{"formula": "B2 AuMg", "xc": "r2SCAN", "remark": "without LO-TO splitting", "highest phonon wavenumber at q = 0 (without LO–TO splitting) [cm⁻¹]": 201}
{"formula": "Ga5AlN6", "sg": "P3m1", "case": "-3.6% biaxial strain in the (10-10) plane, other dimensions held", "xc": "PBE", "remark": "without LO-TO splitting", "highest phonon wavenumber at q = 0 (without LO–TO splitting) [cm⁻¹]": 824}
{"formula": "Ta₂O₅ (tantalum pentoxide)", "sg": "Cmmm", "case": "+2% uniaxial strain along [010]", "xc": "PBE", "remark": "without LO-TO splitting", "highest phonon wavenumber at q = 0 (without LO–TO splitting) [cm⁻¹]": 803}
{"formula": "PbTi2HfO6", "sg": "P4/mmm", "xc": "PBE", "remark": "without LO-TO splitting", "highest phonon wavenumber at q = 0 (without LO–TO splitting) [cm⁻¹]": 673}